Calculated properties

r2SCAN+rVV10 gives the band of the Si-O stretch of OH bonded to Hf and Si (one mode per cell) at the reacting site after the step O-HfCl3* + H → O-HfCl2* + HCl (earlier: HfCl4 binds at O-H and loses Cl as HCl) on α-cristobalite SiO2(101) with a single-silanol density of 4.9 nm⁻² (cell area 1.6 nm²) (remark: not checked against measurements; the product may have lower forms; less sure, as it couples to atoms that were held) an out-of-plane IR intensity per cell of 42 km/mol. rev-vdW-DF2 predicts that the band of the Si-C stretch of CH3 bonded to Si (one mode per cell) at the reacting site after the step SiH3CH3(g) → SiH2CH3* + H* (at the two atoms of one dimer (bare Si and bare Ge)) on adsorbate-free Si(001)-(2x1) (cell area 2.4 nm²) (remark: not checked against measurements; the product may have lower forms) has an out-of-plane IR intensity per cell of 15 km/mol. rev-vdW-DF2 gives the band of the Ga-O stretch of OH bonded to Ga (one mode per cell) at the reacting site before the step O-H* + SiH3(NiPr2) → O-SiH3* + HNiPr2 on amorphous InGaZnO4 surface with 6.9 OH groups per nm² (cell area 1.2 nm²) (remark: not checked against measurements; one small patch, and a learned potential made the glass) an out-of-plane IR intensity per cell of 21 km/mol.